We ran r2SCAN on orthorhombic SmInS3 (space group Pnma, #62) (carriers: electrons, per-atom: 0.1) and found that its superconducting temperature with 0.1 electrons per atom in r2SCAN is 4.6 K, its superconducting temperature by anisotropic theory with 0.1 electrons per atom in r2SCAN is 4.8 K, its electron-phonon coupling λ with 0.1 electrons per atom in r2SCAN is 0.62 and its logarithmic mean energy of the phonons that couple with 0.1 electrons per atom in r2SCAN is 17.5 meV.
When RbNaAl2Te4 (space group P4/mcc) (carriers: electrons, per-atom: 0.1) is calculated with r2SCAN, the superconducting temperature with 0.1 electrons per atom in r2SCAN is 13.9 K, the superconducting temperature by anisotropic theory with 0.1 electrons per atom in r2SCAN is 14.2 K, the electron-phonon coupling λ with 0.1 electrons per atom in r2SCAN is 1.88 and the logarithmic mean energy of the phonons that couple with 0.1 electrons per atom in r2SCAN is 7.6 meV.